Computed values

SrPdO3 [C2/m] / r2SCAN (remark: without LO-TO splitting) / highest Γ-point phonon frequency 619 1/cm
Ba<sub>2</sub>CrSbO<sub>6</sub> [Fm-3m, #225], +0.75% (111) biaxial strain / r2SCAN (remark: without LO-TO splitting) / highest Γ-point phonon frequency 730 1/cm
InGa<sub>5</sub>Bi<sub>6</sub> [P3m1, #156], (0001)-plane biaxial strain: -3%, cell clamped out of plane / PET-OMAD-S (machine-learned potential) (remark: without LO-TO splitting) / highest Γ-point phonon frequency 188 1/cm
NiIn<sub>2</sub> [Fm-3m, #225] / r2SCAN (remark: without LO-TO splitting) / highest Γ-point phonon frequency 178 1/cm
SnGeSiO<sub>6</sub> [P312, #149] / PBEsol (remark: without LO-TO splitting) / highest Γ-point phonon frequency 752 1/cm
CsZnGaF<sub>6</sub> [P312, #149] / PBEsol (remark: without LO-TO splitting) / highest Γ-point phonon frequency 500 1/cm
Mn<sub>2</sub>CrSn [F-43m, #216] / HSE03 (remark: without LO-TO splitting) / highest Γ-point phonon frequency 195 1/cm
Pb<sub>2</sub>ZrTiO<sub>6</sub> [Cm, #8], (010)-plane biaxial strain: -4.5%, cell clamped out of plane / r2SCAN (remark: without LO-TO splitting) / highest Γ-point phonon frequency 851 1/cm
ZnSrBaP2 [Cmc2_1, no. 36] / r2SCAN (remark: without LO-TO splitting) / highest Γ-point phonon frequency 277 1/cm
Ba2Fe2OSe2F2 [I4/mmm] / SevenNet-l3i5 (machine-learned potential) (remark: without LO-TO splitting) / highest Γ-point phonon frequency 360 1/cm
Zn<sub>2</sub>GaPN<sub>4</sub> [I-4, #82], +3% (001) biaxial strain / HSE06 (remark: without LO-TO splitting) / highest Γ-point phonon frequency 885 1/cm
tetragonal GeO<sub>2</sub>, +4.5% shear deformation between [001] and [110] / SOGGA11 (remark: without LO-TO splitting) / highest Γ-point phonon frequency 810 1/cm [measured: unstrained GeO2 (rutile, P42/mnm): highest zone-centre phonon = 870 cm⁻¹ (B2g Raman)]